Compound	System	Method	Remark	Result
beta-gallium(III) oxide	missing O atom (VO), 3-coordinate O site, mean O–Ga bond length 1.87 Å, spin-only moments 1 μB (charge +1) and 0 μB (charge 0), charge +1 in a higher-lying local minimum	DD-r2SCAN + one-dimensional multiphonon theory with HSE06 coupling	one charge is never the lowest (negative U); from an extrapolated curve; such values missed their lab check badly, and real capture can be far faster	direct multiphonon electron capture cross-section at room temperature, charge state +1 6.9e-16 cm²
hexagonal gallium nitride	Rh in an interstitial position (Rhᵢ), net spin moment: 1 μB for charge +2, 2 μB for charge +1	HISS + one-dimensional multiphonon theory with HSE06 coupling	from an extrapolated curve; such values missed their lab check badly, and real capture can be far faster	hole-capture cross section of the +1 charge state at room temperature, direct multiphonon process 5.4e-20 cm²